| Crystal | Case | Method | Remark | Result |
|---|---|---|---|---|
| amorphous Si₃N₄, surface groups: 4.3 NH₂/nm² + 4.3 NH/nm² | MoCl5 adsorbed on a full inhibitor layer of CF3COOH (bound by CF3COOH + NH2* → C2O2F3* + NH3; 3.4 per nm²), less one molecule per cell,, 10 Pa gas pressure, 1.16 nm² cell | transition-state theory on HSE06-D3(BJ)//r2SCAN+rVV10 | not checked against measurements; one patch of a glass that a learned potential made; the slab has a lower form; with estimated vibrations | log10 of the equilibrium site occupancy (fraction of sites) by the intact molecule at 400 °C, neglecting reactions -5.5 |
| amorphous HfO₂ surface bearing 6.7 OH groups per nm² | benzoic acid adsorbed, 10 Pa gas pressure, 1.19 nm² cell | transition-state theory on optB88-vdW//r2SCAN+rVV10 | not checked against measurements; one patch of a glass that a learned potential made | log10 of the equilibrium site occupancy (fraction of sites) by the intact molecule at 250 °C, neglecting reactions 0.0 |
| bare Ru(0001) surface | (cyclopentadienyl)tris(dimethylamido)hafnium adsorbed on a full inhibitor layer of acetic acid (bound by AcOH → C2H3O2* + ½ H2; 7.6 per nm²), less one molecule per cell,, 10 Pa gas pressure, 1.57 nm² cell | transition-state theory on optB88-vdW//r2SCAN+rVV10 | not checked against measurements; with estimated vibrations | log10 of the equilibrium site occupancy (fraction of sites) by the intact molecule at 250 °C, neglecting reactions -8.3 |
| methylated amorphous SiO₂ as a model for SiOCH, with 2.8 Si–CH₃ nm⁻² and 1.4 OH nm⁻² | RuO4 adsorbed on a full inhibitor layer of butylphosphonic acid (bound by BuPO3H2 + OH* → PC4H10O3* + H2O; 0.7 per nm²), 10 Pa gas pressure, 1.45 nm² cell | transition-state theory on ωB97M-V//r2SCAN+rVV10 | not checked against measurements; one patch of a glass that a learned potential made; the slab may have a lower form; with estimated vibrations | log10 of the equilibrium site occupancy (fraction of sites) by the intact molecule at 250 °C, neglecting reactions -8.4 |
| bare Mo(110) | MoOF4 adsorbed on a full inhibitor layer of butanethiol (bound by BuSH → C4H9S* + ½ H2; 5.9 per nm²), 1.54 nm² cell, gas at 10 Pa | transition-state theory on rev-vdW-DF2//r2SCAN+rVV10 | not checked against measurements; it binds more strongly between the inhibitors; rates may be too high at low temperature; the adsorbed precursor is ionized, so this holds only at about one per cell; with estimated vibrations | log10 of the equilibrium site occupancy (fraction of sites) by the intact molecule at 400 °C, neglecting reactions -5.0 |
| bare W(110) | trichloro(cyclopentadienyl)hafnium adsorbed on a full inhibitor layer of aniline (bound by aniline → C6H6N* + ½ H2; 2.0 per nm²), less one molecule per cell,, 1.48 nm² cell, gas at 10 Pa | transition-state theory on optB88-vdW//r2SCAN+rVV10 | not checked against measurements; with estimated vibrations | log10 of the equilibrium site occupancy (fraction of sites) by the intact molecule at 250 °C, neglecting reactions 0.0 |
| bare Cu(111) surface | phenol adsorbed, 10 Pa gas pressure, 0.88 nm² cell | transition-state theory on rev-vdW-DF2//r2SCAN+rVV10 | this method missed its lab check on desorption | log10 of the equilibrium site occupancy (fraction of sites) by the intact molecule at 250 °C, neglecting reactions -6.6 |
| pristine TiN(100) | tetrakis(dimethylamido)zirconium adsorbed on a full inhibitor layer of butanethiol (bound by BuSH → C4H9S* + ½ H2; 5.6 per nm²), 10 Pa gas pressure, 1.78 nm² cell | transition-state theory on rev-vdW-DF2//r2SCAN+rVV10 | not checked against measurements; the reference layer relaxed to a lower form; with estimated vibrations | log10 of the equilibrium site occupancy (fraction of sites) by the intact molecule at 250 °C, neglecting reactions -11.2 |
| amorphous Al₂O₃ surface bearing 7.2 OH groups per nm² | tetrakis(dimethylamido)hafnium adsorbed on a full inhibitor layer of aniline (bound by aniline + OH* → C6H6N* + H2O; 4.5 per nm²), 10 Pa gas pressure, 1.11 nm² cell | transition-state theory on rev-vdW-DF2//r2SCAN+rVV10 | not checked against measurements; one patch of a glass that a learned potential made; the slab has a lower form; with estimated vibrations | log10 of the equilibrium site occupancy (fraction of sites) by the intact molecule at 250 °C, neglecting reactions -10.2 |